{"formula": "a Ga vacancy near the interface of Al2O3 on Ga-terminated GaAs(001)", "case": "9.0 Å into the GaAs from interface 2, the lower cation-terminated (001) face of GaAs against Al2O3, at a site bonded to 4 As", "xc": "r²SCAN", "remark": "one site in one model; a metastable level in HSE06; the defect moves or rebonds away from this site; not converged with the cell's size; the same calculation in HSE06 missed its lab check", "thermodynamic charge transition level ε(+1/0) referenced to the GaAs valence band maximum [eV]": 0.64, "thermodynamic charge transition level ε(+1/-1) referenced to the GaAs valence band maximum [eV]": 0.15}
{"formula": "V_O defect in the interface region of HfO2 on GaAs(110)", "case": "depth 2.0 Å into a-HfO2 above interface 1, the upper GaAs(110) face, bonded to 3 Hf", "xc": "HSE06", "remark": "one site in one model; the glass itself may hold the carrier; this method missed its lab check", "thermodynamic charge transition level ε(0/-2) referenced to the GaAs valence band maximum [eV]": 1.17, "trap level (0/-2) below EC of GaAs [eV]": 0.08, "E(0/-2) − EV, with EV of amorphous HfO2 [eV]": 4.63, "EC − Et (0/-2, a-HfO2) [eV]": 0.93}